Simulation summary

At the GGA-PBEsol level, the point defect W_{Nb} in YNbO4 [#13] (1 out of 4) shows a net spin magnetization integrated over the cell of 0.999 Bohr magnetons and a maximum spin magnetic moment on a single atom of 0.625 Bohr magnetons.
At the GGA-PBE level, a (100)-oriented surface of Ag2CuSn [#31] (4.6-Å-thick slab) shows an E_vac − EF of 4.3 eV.
At the GGA-PBE level, Cu substituting for Ni in NiSbS [P213] (1 in 8) shows a substitution energy E_sub of 0.7 eV.
According to PW91, the (11-20) surface of CoCu [P-6m2] (4.9 Å film) has a total magnetic moment per atom of 0.9 μ_B/atom.